Simulation summary

With a learned potential (on structures that it relaxed and DFT didn't), we obtain for Zn3Ni2Mn4O12 in C2/c, #15 (ion: Cu, by: interstitial, directions: 1) a migration barrier for interstitial Cu along the easiest path, by a learned potential of 0.366 eV.